{"formula": "hexagonal boron nitride", "case": "Ta interstitial migration, +2 charge state, unpaired electrons: 3", "xc": "r2SCAN", "migration barrier within the (0 0 1) plane [eV]": 1.61}
{"formula": "cubic Y2O3", "sg": "Ia-3", "case": "Y migration by the vacancy mechanism, charge: 3, path: the easiest", "xc": "r2SCAN on a learned potential's paths", "diffusion energy barrier [eV]": 2.41}
{"formula": "AlN (aluminum nitride)", "case": "Au interstitial migration, -1 charge state", "xc": "CCSD(T) embedded in RPA+", "remark": "this method missed its lab check", "migration energy within the (0 0 1) plane [eV]": 0.54}
{"formula": "polar orthorhombic hafnium oxide", "case": "vacancy-mediated N diffusion on the O sublattice, +1 charge state", "xc": "r2SCAN", "E_mig along [0 0 1] [eV]": 1.24, "highest solute-jump saddle-point energy E_sp [eV]": 1.24, "upper limit on E_mig for (0 1 0) in-plane diffusion [eV]": 1.54, "activation barrier for 3D migration (upper bound) [eV]": 1.74}
{"formula": "C", "case": "Ge migration by the interstitial mechanism, diamond-cubic, charge +2", "xc": "HSE06", "activation energy for 3D migration [eV]": 5.04}
{"formula": "3C-silicon carbide", "case": "Zr interstitial migration, +4 charge state", "xc": "HSE06", "remark": "In r2SCAN a form with the displaced host atom further from the guest, or the host further rearranged, lies up to 0.5 eV below the lowest compact form", "migration barrier for 3D diffusion [eV]": 2.84}
{"formula": "ZnTe (zinc telluride)", "case": "Cl interstitial migration, +1 charge state", "xc": "HSE06", "remark": "The final single points moved r2SCAN's barrier by -0.15 eV, so it depends on the k-points, or on which electronic state a run finds", "migration barrier for 3D diffusion [eV]": 0.56}
{"formula": "GaAs (gallium arsenide)", "case": "Si interstitial migration, neutral", "xc": "r2SCAN", "migration barrier for 3D diffusion [eV]": 0.75}